Computed values

orthorhombic BAsO3 (P212121, no. 19) by r2SCAN, of the electrons alone, at long wavelengths -> birefringence 0.092, refractive index 1.690
tetragonal germanium disulfide (P42/nmc, no. 137), temperature: 300 by r2SCAN+rVV10 -> lattice thermal conductivity in its best direction at 300 K by the Boltzmann equation in r2SCAN 35.90 W/(m K), mean lattice thermal conductivity with one isotope of each element at 300 K by the Boltzmann equation in r2SCAN 25.73 W/(m K), share of the heat-carrying phonons' scattering that is by four-phonon collisions at 300 K by the Boltzmann equation in r2SCAN 9.0 %, free path beyond which half of the heat is carried at 300 K by the Boltzmann equation in r2SCAN 51.9 nm, lattice thermal conductivity along a at 300 K by the Boltzmann equation in r2SCAN 35.90 W/(m K), lattice thermal conductivity along b at 300 K by the Boltzmann equation in r2SCAN 35.90 W/(m K)
hexagonal HfBeSi (P63/mmc, no. 194), spin-orbit: if heavy by the Boltzmann equation for a metal (on r2SCAN's electron-phonon coupling, with PBEsol's spin-orbit correction) -> phonon-limited resistivity at 300 K in r2SCAN, with any correction for spin-orbit coupling 20.41 μΩ cm, phonon-limited resistivity at 300 K along the best direction 17.50 μΩ cm, ratio of the highest to the lowest resistivity by direction 1.27, mean free path of electrons at 300 K in r2SCAN, with any correction for spin-orbit coupling 30.3 nm, Drude lifetime of the electrons at 300 K in r2SCAN, with any correction for spin-orbit coupling 58.9 fs, resistivity at 300 K of a square wire 8 nm wide in r2SCAN, with any correction for spin-orbit coupling 65.2 μΩ cm
LiCu4B10C10N10I5 (Pm) by DFT-HSE06 -> theoretical band gap 0.1 eV
ottemannite Sn2S3 (Pnma), (001) surface by r2SCAN+rVV10 -> ionization potential 5.5 eV [measured: Sn2S3 (Pnma): ionisation energy = 4.66 eV (single crystal, 300 K, XPS)]
trigonal Ca2ScN2 (P-3m1, no. 164) by DFT-r2SCAN -> bulk modulus 62 GPa
LiDy2VO6 (Pm) by DFT-HSE06 (remark: 4f levels left out) -> theoretical least direct gap 2.45 eV, theoretical band gap with spin-orbit coupling 2.41 eV
trigonal Zn3HfTi2N6 (P3m1, no. 156), gap: HSE06, wavelength: 248, period: 100, width: 30, height: 150 by PBEsol with the gap of HSE06, with independent particles -> film's refractive index n at 248 nm 2.97, film's extinction coefficient k at 248 nm 1.83
hexagonal CsHf3Bi4Sb (P6/mmm, no. 191) by phonons alone in PBEsol, at 300 K, with spin-orbit coupling -> phonon-limited resistivity at 300 K, with spin-orbit coupling 44.33 μΩ cm, mean free path of electrons at 300 K, with spin-orbit coupling 5.1 nm
Hf2Zr2Os2PdPtSb4 (C2), (10-1) surface by DFT-r2SCAN -> surface energy 1.9 J/m2
rhombohedral Zr3MnFe8 (R3m, no. 160) by DFT-r2SCAN -> largest atomic moment 3.71 μB, magnetisation 1.28 T, size of the spin polarisation at Fermi level 11 %, lead of parallel spins over the best other order 78 meV per magnetic atom
hexagonal lithium fluoride (P63/mmc, no. 194) by DFT-r2SCAN -> theoretical least direct gap 8.53 eV [measured: LiF (Fm-3m): band gap = 13.6 eV (direct, at zone centre)]
orthorhombic K3Ni2O4 (Cmcm, no. 63), temperature: 300 by r2SCAN+U -> share of the heat-carrying phonons' scattering that is by four-phonon collisions at 300 K by the Boltzmann equation in r2SCAN+U 9.1 %, free path beyond which half of the heat is carried at 300 K by the Boltzmann equation in r2SCAN+U 5.5 nm
tetragonal CuZnGePN4 (I-4, no. 82) by harmonic phonons in HSE06 (as a correction to r2SCAN's) -> lowest optical phonon at Γ (negative if imaginary) by HSE06 125 cm⁻¹, highest phonon at Γ without the LO shift by HSE06 942 cm⁻¹, lowest phonon among the waves that double the cell (negative if imaginary) by HSE06 103 cm⁻¹, most imaginary phonon (negative, or 0 if there is none) by HSE06 0 cm⁻¹, top of the phonon spectrum by HSE06 1021 cm⁻¹, mean phonon frequency by HSE06 466 cm⁻¹
cubic copper monotelluride (Fm-3m, no. 225), (111) slab by r2SCAN+rVV10 -> work function 5.1 eV
tetragonal V5ReSi2 (P-4m2, no. 115) by DFT-r2SCAN -> density 8.02 g/cm³, energy above competing phases -40 meV/atom, cohesive energy 5.62 eV/atom, states at Fermi level 0.42 per eV per atom